| formula | space group | system | functional | remark | result |
|---|---|---|---|---|---|
| Cd2CoTeO6 | P21/c, monoclinic | - | r2SCAN+U | - | formation enthalpy -1.4 eV atom⁻¹ |
| YIn2(PO4)3(010) slab | Imma, orthorhombic | - | DFT (r2SCAN) | - | surface energy γ 0.7 J/m² |
| Cd3PtS4 | P-43m, cubic | - | r2SCAN+rVV10 | - | volume 24 Å3/atom |
| hexagonal diamond Si | P63/mmc | - | derived from HSE06, and from the study of doping limits (r2SCAN, against HSE06's band edges) | - | energy span from the hole-doping limit to the electron-doping limit 3.65 eV |
| W2TeSe3 | R3m, rhombohedral | - | r2SCAN+rVV10 | - | theoretical density 9.19 g/cm^3; energy above the lowest-energy combination of other phases 21 meV per atom; atomization energy per atom 5.04 eV atom⁻¹ |
| rhombohedral perovskite CsGeBr3(11-20) slab | - | against: TiO2 | r2SCAN+rVV10 | about 0.3 eV less on a face of like energy | E_vac − E_VBM (semilocal DFT) 4.90 eV; E_vac − E_CBM (semilocal DFT) 3.82 eV |
| LiAgCu2I4(102) slab | I-42m, tetragonal | - | DFT (r2SCAN) | - | ionisation energy 5.4 eV |
| CaCuAl | P-6m2, hexagonal | - | DFT (r2SCAN) | - | volume 21 Å3/atom |
| Hf3Zr5O15 | P1, triclinic | - | DFT (r2SCAN) | - | total magnetic moment per atom 0.0 μB/atom |
| Ag2ZnBe3Al2Te8 | P-4 | - | r2SCAN+rVV10 | - | shear modulus 25 GPa; Young modulus 65 GPa |
| Ca3NTe | Pm-3m | - | DFT (r2SCAN) | the magnetic order is undecided | total magnetic moment per atom 0.0 μB/atom |
| Y3Ge4 | Cmcm | - | r2SCAN+rVV10 | - | bulk elastic modulus 83 GPa |
| CaSe2O5 | C2/c, monoclinic | - | DFT (r2SCAN) | - | total magnetic moment per atom 0.0 μB/atom |
| SrB2S4 | P21/c, monoclinic | - | hybrid DFT (HSE06) | - | calculated energy gap 3.8 eV |
| MgNiIr | Cmcm, orthorhombic | - | DFT (r2SCAN) | - | volume 14 Å3/atom |
| AgB3O5 | Pna21, orthorhombic | - | DFT (r2SCAN) | - | bulk elastic modulus 112 GPa |
| LaMgPO | P4/nmm | Li on Mg's site | r2SCAN, against HSE06's band edges | - | acceptor transition level relative to the valence band maximum 0.23 eV; depth of the deepest CTL from the closest band edge 0.23 eV |
| Ra2Pa2O7 | Fd-3m | - | hybrid DFT (HSE06) | - | calculated E_g^dir 2.46 eV |
| AlV3O9 | P-6c2, hexagonal | - | r2SCAN+U | - | volume 16 Å3/atom |
| Zn3InAl5Se12 | C2, monoclinic | - | r2SCAN+rVV10 | - | formation enthalpy -0.9 eV atom⁻¹ |
| Hf8C2O | C2/m, monoclinic | - | DFT (r2SCAN) | - | calculated energy gap 0.0 eV |
| Pd3Be2I | I4/mmm, tetragonal | - | DFT (r2SCAN) | - | calculated energy gap 0.0 eV |
| Ba2ZnO3 | C2/c, monoclinic | - | DFT (r2SCAN) | - | total magnetic moment per atom 0.0 μB/atom |
| RhCuZn2Sb2(110) slab | I-42d, tetragonal | - | r2SCAN+rVV10 | - | workfunction 4.8 eV |
| HfZrCN | P4/mmm | (110) surface | DFT (r2SCAN) | - | workfunction 2.8 eV |
| Cs2Ti6O13 | C2/m, monoclinic | without spin polarization | hybrid DFT (HSE06) | - | calculated E_g^dir 4.46 eV; theoretical density 4.50 g/cm^3 |
| Cs2Sc4S5 | P-1, triclinic | without spin polarization | r2SCAN+rVV10 | - | calculated energy gap 0.0 eV |
| Al4GeSe2 | R-3m, rhombohedral | - | DFT (r2SCAN) | - | formation enthalpy -0.4 eV atom⁻¹ |
| ScGa2AlO6 | Pna21 | - | DFT (r2SCAN) | - | total magnetic moment per atom 0.0 μB/atom |
| PdTi39N40 | I4, tetragonal | - | DFT (r2SCAN) | - | formation enthalpy -1.8 eV atom⁻¹ |
| Na3BO4 | P21/c | (110) surface | DFT (r2SCAN) | - | surface energy γ 0.5 J/m² |
| Te20O41 | P1 | - | hybrid DFT (HSE06) | - | calculated E_g^dir 4.10 eV |